Calculated properties

Calculations on AlCl2 adsorbed on Al/Co-terminated CoAl(110) with rev-vdW-DF2 yield a smallest bond length between Al of the adsorbate and Co of the surface of 2.24 angstrom, a shortest Al_ads–Al_surf distance of 3.01 angstrom, a smallest bond length between Cl of the adsorbate and Co of the surface of 2.42 angstrom and a longest Al-Cl bond length in the adsorbate of 2.26 angstrom.